DFT results

[r2SCAN ΔSCF on r2SCAN+rVV10 geometries] hydroxylated α-Al₂O₃(0001) (15.3 bridging OH/nm²), Hf atom (bonded to 4 F, and to 3 O of the surface) of intact adsorbed HfF4, adsorption density 0.73 nm⁻² (remark: not checked against measurements; less sure for a transition metal in a compound): XPS chemical shift of Hf 4f7/2 vs. Hf bonded to 4 F in HfF₄(g) = -4.36 eV, initial-state contribution to the Hf 4f7/2 core-level shift relative to Hf bonded to 4 F in gas-phase HfF₄ = -2.84 eV, Hf 4f7/2 final-state shift (screening part only) vs. Hf bonded to 4 F in HfF₄(g) = -1.52 eV
[r2SCAN ΔSCF on r2SCAN+rVV10 geometries] hydroxylated (1̄11) face of monoclinic-phase HfO₂ bearing 2.3 terminal and 2.3 bridging OH groups per square nanometer, surface Hf atom (bonded to 6 O, and to O of the adsorbate; 1.6 Å below the adsorbate-free surface's top heavy atom; one of 3 alike) beside intact adsorbed W(CO)6, adsorption density 0.76 nm⁻² (remark: its lab check passed, but had no case like this; a bond of the surface opens; less sure for a transition metal in a compound): Hf 4f7/2 binding energy shift relative to the substrate peak = 0.09 eV, initial-state term of ΔEB(Hf 4f7/2) relative to the substrate line = 0.07 eV, core-hole screening contribution to the Hf 4f7/2 BE shift relative to the substrate signal = 0.02 eV
[PBEsol ΔSCF on r2SCAN+rVV10 geometries] α-quartz SiO2(0001) with 9.7 geminal silanols per nm², Hf atom (bonded to 4 Cl, and to 2 O of the surface) of intact adsorbed HfCl4, coverage 0.70 per nm² (remark: not checked against measurements; less sure for a transition metal in a compound): XPS chemical shift of Hf 4f7/2 vs. Hf bonded to 4 Cl in HfCl₄(g) = -1.44 eV
[RPBE ΔSCF on r2SCAN+rVV10 geometries] bare cubic TaN(100), distorted, Hf atom (bonded to 3 N and 5 C, and to N of the surface) of intact adsorbed HfCp(NMe2)3, coverage 0.65 per nm² (remark: not checked against measurements; the thin slab distorts; the surface is metastable, as it has a lower form; the slab is probably too thin, so it may be 0.4 eV off; a bond of the surface opens; less sure for a transition metal in a compound): core-level Hf 4f7/2 binding-energy shift (relative to Hf bonded to 3 N and 5 C in gaseous HfCp(NMe2)3, after adding the adsorbate-free surface's work function) = -1.43 eV
[r2SCAN ΔSCF on r2SCAN+rVV10 geometries] bare (110)-oriented molybdenum surface, Hf atom (bonded to 3 N and 5 C) of intact adsorbed HfCp(NMe2)3, adsorption density 0.89 nm⁻² (remark: not checked against measurements; less sure for a transition metal in a compound): core-level Hf 4f7/2 binding-energy shift (relative to Hf bonded to 3 N and 5 C in gaseous HfCp(NMe2)3, after adding the adsorbate-free surface's work function) = -0.05 eV, initial-state part of the Hf 4f7/2 shift (relative to Hf bonded to 3 N and 5 C in gaseous HfCp(NMe2)3, after adding the adsorbate-free surface's work function) = 2.50 eV, final-state (screening) part of the Hf 4f7/2 shift (relative to Hf bonded to 3 N and 5 C in gaseous HfCp(NMe2)3, after adding the adsorbate-free surface's work function) = -2.55 eV
[PBEsol ΔSCF on r2SCAN+rVV10 geometries] bare β-Si3N4(0001), Hf atom (bonded to 9 N of the surface) of the adsorbed product of the step HfCl3* → HfCl2* + Cl* (earlier: HfCl4 dissociates at its bond to Cl), coverage 0.67 per nm² (remark: not checked against measurements; the surface is metastable, as it has a lower form; the product may have lower forms; less sure, as electrons probably drifted into a level that the hole pulls down; less sure for a transition metal in a compound): XPS chemical shift of Hf 4f7/2 vs. Hf bonded to 4 Cl in HfCl₄(g) = -2.09 eV
[r2SCAN ΔSCF on r2SCAN+rVV10 geometries] bare (0001)-oriented ruthenium surface, Hf atom (bonded to 4 O, and to Ru of the surface) of intact adsorbed Hf(OMe)4, adsorption density 0.99 nm⁻² (remark: not checked against measurements; less sure for a transition metal in a compound): core-level Hf 4f7/2 binding-energy shift (relative to Hf bonded to 4 O in gaseous Hf(OMe)4, after adding the adsorbate-free surface's work function) = -1.26 eV, initial-state part of the Hf 4f7/2 shift (relative to Hf bonded to 4 O in gaseous Hf(OMe)4, after adding the adsorbate-free surface's work function) = 1.51 eV, final-state (screening) part of the Hf 4f7/2 shift (relative to Hf bonded to 4 O in gaseous Hf(OMe)4, after adding the adsorbate-free surface's work function) = -2.77 eV
[r2SCAN ΔSCF on r2SCAN+rVV10 geometries] clean TiN(100), Hf atom (in Cl3Hf; bonded to 3 Cl, and to N of the surface) of the adsorbed product of the step HfCl4 → HfCl3* + Cl*, adsorption density 0.86 nm⁻² (remark: not checked against measurements; the program warned about the relaxation's electronic state; the product may have lower forms; less sure for a transition metal in a compound): ΔBE(Hf 4f7/2) vs. Hf bonded to 4 Cl in gas-phase HfCl₄, after adding the work function Φ of the adsorbate-free surface = -5.63 eV, Hf 4f7/2 BE shift due to initial-state effects, relative to Hf with bonds to 4 Cl in HfCl₄ vapor, with the adsorbate-free surface's WF added = -2.18 eV, relaxation contribution to the Hf 4f7/2 chemical shift relative to Hf bonded to 4 Cl in the free HfCl₄ molecule, after addition of the adsorbate-free substrate's work function = -3.45 eV